Computed values

| Compound | Space group | Functional | Result |
|---|---|---|---|
| CsHf₂Zr₂N₅ | R-3m | DFT-r2SCAN | bulk modulus 166 GPa |
| wurtzite-derived Zn₃MoN₄ | - | the study of doping limits (r2SCAN, against HSE06's band edges) | p-type doping limit above the valence-band top 0.99 eV; n-type doping limit below the conduction-band bottom 0.05 eV; lower doping limit 0.05 eV |